Simulation summary

At the r²SCAN-L level, Sn substituting for Ti (site 1 of 2) in ZrTi2NbN4 (space group P4mm) (1 in 8) shows a near-Fermi-level density of states (DOS, window half-width ≈ 0.4 eV) of 0.441 states/eV per atom.

At the PBEsol level, Fe substituting for V in VPt9Pd2 (space group P4/mmm) (1 in 4) shows a near-Fermi-level density of states (DOS, window half-width ≈ 0.4 eV) of 1.279 states/eV per atom, a spin polarisation near the Fermi level of -2.42 % and a maximum local spin moment of 3.252 Bohr magnetons.

At the PBEsol level, Ge incorporated on the Al sublattice in tetragonal Al$_2$ScSi (space group P4/mmm) (1 in every 16 substituted) shows a near-Fermi-level density of states (DOS, window half-width ≈ 0.4 eV) of 0.403 states/eV per atom.

According to r²SCAN+rVV10, Pb substituting for Mn in hexagonal MnCoGe (space group P63/mmc) (1 in 12) has a near-Fermi-level density of states (DOS, window half-width ≈ 0.4 eV) of 0.512 states/eV per atom, a spin polarisation near the Fermi level of -19.51 %, a total spin moment m$_s$ of the cell of 47.65 Bohr magnetons and a maximum local spin moment of 3.839 Bohr magnetons.

According to r2SCAN, a neutral H interstitial in Ba3Pd4Au4 (space group I-42m) (33-atom cell) has a near-Fermi-level density of states (DOS, window half-width ≈ 0.4 eV) of 0.195 states/eV per atom.

At the TM level, monoclinic Pt$_7$Ta (space group C2/m) shows a near-Fermi-level density of states (DOS, window half-width ≈ 0.4 eV) of 0.788 states/eV per atom.

According to PBEsol, neutral antisite In on the Pu sublattice in cubic In$_3$Pu (space group Pm-3m) (supercell of 32 atoms) has a near-Fermi-level density of states (DOS, window half-width ≈ 0.4 eV) of 1.512 states/eV per atom, a spin polarisation near the Fermi level of 3.45 %, a total spin moment m$_s$ of the cell of 4.908 Bohr magnetons and a maximum local spin moment of 5.262 Bohr magnetons.

According to GAM, a neutral vacant Ta site (next to 1 Al, 12 Cr and 3 Ta) in trigonal AlCr$_7$VTa$_3$ (space group P3m1) (supercell of 36 atoms) has a near-Fermi-level density of states (DOS, window half-width ≈ 0.4 eV) of 0.942 states/eV per atom.

According to rMS-RPBEl, a neutral vacant Se site (site 3 of 3) in monoclinic Nb$_2$PtSe$_6$ (space group C2/m) (supercell of 27 atoms) has a near-Fermi-level density of states (DOS, window half-width ≈ 0.4 eV) of 0.306 states/eV per atom.

According to HSE06, a neutral Y vacancy (18-fold site) in Y3Cu9Al2 (space group C2/m) (28-atom cell) has a near-Fermi-level density of states (DOS, window half-width ≈ 0.4 eV) of 0.418 states/eV per atom.

According to HSE06, neutral antisite Mo on the Ga sublattice (10-fold site) in tetragonal Ga$_5$MoSc$_2$ (space group I4mm) (supercell of 32 atoms) has a near-Fermi-level density of states (DOS, window half-width ≈ 0.4 eV) of 0.286 states/eV per atom.

At the BLYP level, cubic Rh$_7$Ru (space group Fm-3m) shows a near-Fermi-level density of states (DOS, window half-width ≈ 0.4 eV) of 1.342 states/eV per atom.